Computed values

formula, case, theory, remark, result
"two-step (AB) thermal ALD of Ir on single-crystal Ir(211), A = Ir(CH₂CHCH₂)(CO)₃, B = CH₃OH", "doses: 10 Pa for 2 s then 100 Pa for 10 s, with 5 s purges", a mean-field microkinetic model on optB88-vdW//rev-vdW-DF2 (worse than guessing on published processes), "this model missed its lab check; every site acts as a step edge in the model; the precursor already loosens a ligand as it lands; the model has no sink for the precursor's carbon, so any that stays limits growth; unlimited, CVD-like growth from an endless supply of gas, with solid C favoured", net per-cycle Ir growth at 300 °C 49 atoms/nm²; net per-cycle Ir growth at 400 °C 280 atoms/nm²
thermally activated ALD of IrSi using Ir(C5H5)(CO)2/SiH₃CH₃ cycles on IrSi(011) terminated by silicon (cell edges b < a < c), "doses: 10 Pa for 2 s then 100 Pa for 10 s, with 5 s purges", a mean-field microkinetic model on optB88-vdW//rev-vdW-DF2 (worse than guessing on published processes), "this model missed its lab check; growth from the precursor alone may be false; the precursor already loosens a ligand as it lands; the model has no sink for the precursor's carbon, so any that stays limits growth; no growth of IrSi, with solid C favoured; that may be false, as this functional puts deposition too far uphill", net per-cycle Ir growth at 100 °C 0.00 atoms/nm²; net per-cycle Si growth at 100 °C 0.00 atoms/nm²